Calculated properties

D022 TiAl3, (100) slab, 7.6 Å slab
functional: r2SCAN
N(E) within ~0.2 eV of E_F: 0.661 states/eV per atom

MoSeTe (P-3m1), sheet, 1 layer
functional: RPBE
directionally averaged hole effective mass (harmonic mean): 0.842 m₀

HfZr3 (P6_3/mmc, hexagonal), (0001) slab, 7.6 Å slab
functional: PBEsol
N(E) within ~0.2 eV of E_F: 1.594 states/eV per atom

Hf5ZrN6 (P-62m, hexagonal)
functional: PBE
bulk modulus B: 257 GPa

SrZnPF (P4/nmm, tetragonal), (100) slab, 4.0 Å slab
functional: PBE0@PBE
VBM depth below vacuum: 5.39 eV

SnSi2 (P-3m1, trigonal), (11-20) slab, film thickness: 8.3 Å, termination: H
functional: LDA
VBM depth below vacuum: 4.85 eV

NaCl-type YSe, neutral selenium interstitial, 32-atom supercell, Y-rich conditions
functional: PBEsol
remark: doubtful
formation energy: 5.95 eV

Ga3AlP3As (R3m, rhombohedral), (11-20) slab, 7.8 Å slab
functional: SCAN
calculated E_g^dir: 1.806 eV

W2GeSi3 (P4mm, tetragonal)
functional: rev-vdW-DF2
remark: doubtful: it includes the strain energy of another functional's geometry
E_form: -0.21 eV atom⁻¹

GaB6As (C2, monoclinic), neutral boron vacancy (site 12 of 12), simulation box of 32 atoms
functional: r2SCAN
average outward movement of the atoms coordinating the defect site: -0.095 Å
largest displacement of a host atom: 0.669 Å

Ti3CN2 (P-3m1, trigonal), neutral titanium vacancy (next to 3 C and 3 N), 24-atom supercell, elemental reference states
functional: PBEsol
remark: doubtful: it includes the strain energy of another functional's geometry
formation energy: 5.94 eV

Cd2Cl3Br (P3m1), S substituting for Br, 1 in 4
functional: PBEsol+D3(BJ)
M_tot per cell: 1 μB
highest spin moment of any atom: 0.562 μB

W4Cr (R-3m, rhombohedral)
functional: r²SCAN+rVV10
N(E) within ~0.2 eV of E_F: 0.473 states/eV per atom

ZnAlCrS4 (Imma, orthorhombic)
functional: PBE
E_form: -0.91 eV atom⁻¹

Mg3MnNi2 (Fd-3m), Cr substituting for Mn, 1 in 4
functional: PBEsol
ΔE_sub: 0.50 eV

Fe3Ni2 (I4/mmm), (110) surface, 5.3 Å film
functional: r2SCAN
total magnetic moment per atom: 2.09 μB per atom

Nb2CS2, two-dimensional structure
functional: PBE
N(E) within ~0.4 eV of E_F: 0.272 states/eV per atom

2H-PbI2, substitutional gallium on the lead site, biaxial ε_∥ = -0.75% on (0001), doping level 1/9
functional: PBE+D3(BJ)
M_tot per cell: 0.991 μB
highest spin moment of any atom: 0.288 μB

MgFeB4 (P6/mmm, hexagonal), (11-20) slab, 9.0 Å slab
functional: PBE
total magnetic moment per atom: 0.24 μB per atom

RhCo (R-3m, rhombohedral), (11-20) slab, 6.5 Å slab
functional: PBEsol
E_vac − E_F: 4.55 eV

Sc3AlN4 (Cmmm, orthorhombic), substitutional sulfur on the nitrogen site (next to 1 Al and 5 Sc), substituted fraction x = 1/16
functional: SevenNet-l3i5 (machine-learned potential)
ΔE_sub: 1.18 eV

Ga4PN3 (P-43m)
functional: optB88-vdW
volume per atom: 14.0 Å³/atom

IrCo3Ni2 (P-3m1, trigonal), (10-10) slab, 8.8 Å slab
functional: PBEsol
E_vac − E_F: 4.89 eV

TiSnS2Se2 (Pm, monoclinic)
functional: r²SCAN+D3(BJ)-ATM
volume per atom: 23.2 Å³/atom